DFT results

According to DFT-PBEsol, Sn substituting for Al in YPd5Al2 [Fmmm] (1 in 8) has a substitutional energy of 1.35 eV. According to DFT-PBEsol, a Ti dopant on a Sn site (TiSn) in tetragonal Sn6SiO8 [No. 119] (1 in every 12 substituted) (remark: doubtful: the moment doesn't fit the electron count, so bands are partly filled on this k-mesh) has a net spin magnetisation per cell of 1.109 μB and a highest spin magnetic moment among all atomic sites of 0.444 μB.